bare ruthenium(0001), tetrakis(dimethylamido)hafnium adsorbed on a full inhibitor layer of phenol (bound by phenol → C6H5O* + ½ H2; 2.5 per nm²), 1.57 nm² supercell; r2SCAN+rVV10; shortest distance from the molecule's H to an inhibitor's H 2.02 Å; height of the precursor's Hf above the undisturbed layer's top heavy atom 4.1 Å; net Bader charge of the adsorbed molecule 0.03 e
clean TiN(100) surface, bis(N,N'-diisopropylacetamidinato)manganese adsorbed on a full inhibitor layer of aniline (bound by aniline → C6H6N* + ½ H2; 4.5 per nm²), less one molecule per cell,, 1.78 nm² supercell; r2SCAN+rVV10; shortest distance from the molecule's H to an inhibitor's H 2.11 Å; height of the precursor's Mn above the undisturbed layer's top heavy atom 2.9 Å; net Bader charge of the adsorbed molecule -0.01 e
bare copper(111), (tert-butylimido)tris(dimethylamido)tantalum adsorbed on a full inhibitor layer of butanethiol (bound by BuSH → C4H9S* + ½ H2; 6.1 per nm²), 1.48 nm² supercell; r2SCAN+rVV10; shortest distance from the molecule's H to an inhibitor's H 2.31 Å; height of the precursor's Ta above the undisturbed layer's top heavy atom 4.5 Å; net Bader charge of the adsorbed molecule 0.01 e
bare tungsten(110), (tert-butylimido)tris(dimethylamido)tantalum adsorbed on a full inhibitor layer of butanethiol (bound by BuSH → C4H9S* + ½ H2; 6.1 per nm²), less one molecule per cell,, 1.48 nm² supercell; r2SCAN+rVV10 (remark: the reference layer relaxed to a lower form); shortest distance from the molecule's H to an inhibitor's H 2.15 Å; height of the precursor's Ta above the undisturbed layer's top heavy atom 3.0 Å; net Bader charge of the adsorbed molecule 0.01 e